{"compound": "RhIrSrB2", "space_group": "I-4m2", "method": "r2SCAN+rVV10", "mean atomic volume [Å³/atom]": 16.0}
{"compound": "Fe3WSi2", "space_group": "P4/mmm", "system": "-0.75% [100] uniaxial strain", "method": "DFT-PBEsol", "lowest zone-center optical phonon frequency (negative if imaginary) [cm-1]": 127.3}
{"compound": "Bi3Sr6IBr2", "space_group": "C2/m", "method": "PET-OMat-S (machine-learned potential)", "mean atomic volume [Å³/atom]": 40.1}
{"compound": "Li2SiN2", "space_group": "I4/mmm", "method": "B3PW91", "theoretical minimum direct band gap [eV]": 3.159}
{"compound": "CaSrOTe", "space_group": "P63mc", "method": "DFT-HSE06", "remark": "without LO-TO splitting", "ω_max(Γ) [cm-1]": 563}
{"compound": "chi-Co3W", "system": "under biaxial strain of -1.5% in the (10-10) plane", "expt.": "unstrained Co3W (Ni3Sn type (D0_19), P63/mmc): a = 5.13, c = 4.13 Å (X-ray diffraction)", "method": "DFT-r2SCAN", "length of lattice vector c [Å]": 4.047, "mass density [g/cm3]": 13.44, "mean NN distance [Å]": 2.455, "shortest center-to-vertex distance in the W coordination polyhedron [Å]": 2.489, "maximum first-shell W–neighbour separation r_max [Å]": 2.539, "strain perpendicular to the (10-10) plane [%]": 1.095}
{"compound": "TiGa2MgO6", "space_group": "R3", "method": "DFT-PBEsol", "E_form [eV per atom]": -2.44}
{"compound": "Al4Pd5Mg", "space_group": "P4/mmm", "method": "DFT-PBEsol", "mean atomic volume [Å³/atom]": 14.4}